First-principles data

Crystal; Space group; System; Method; Remark; Substitution energy [eV]
Ga2AlP3; P3m1; Fe dopant on a Ga site (site 1 of 2), 1 in 8; PBEsol; -; 1.87
PbAs2O6; P-31m; Ge dopant on an As site, 1 in 6; PBEsol; -; -0.04
In3AlN4; Pm; Ge substituting for Al, 1 in 4; PET-OMAD-S (machine-learned potential); -; 2.16
ordered Mg0.4Cd0.6Te; Cm; Hg dopant on a Cd site (site 2 of 3), 1 in 9; rSCAN; doubtful: it includes the strain energy of another functional's geometry; 0.75
SrNbRu2Si2; P4mm; Zr substituting for Nb, 1 in 4; SevenNet-l3i5 (machine-learned potential); -; -0.72
Mo3ReS8; Pmm2; Cl substituting for S (site 1 of 4), 1 in 16; PET-OMAD-S (machine-learned potential); doubtful: it includes the strain energy of another functional's geometry; 0.81
Hf2CN; P2/m; S dopant on a N site (site 1 of 2), 1 in 6; SCAN; doubtful: it includes the strain energy of another functional's geometry; 2.46
Mg2SnGeO6; R3; Ga dopant on a Ge site, 1 in 4; PBE; doubtful: it includes the strain energy of another functional's geometry; 1.44